First-principles data

| crystal | symmetry | case | functional | electron conductivity effective mass m*c (n = 10²⁰ cm⁻³, T = 600 K) [m_0] | p-type conductivity mass at 600 K and a doping level of 10²⁰ cm⁻³ [m_0] |
|---|---|---|---|---|---|
| monoclinic HfTeS | P2/m, #10 | temperature: 600, doping: 20 | r2SCAN with spin-orbit coupling | 0.68 | 0.34 |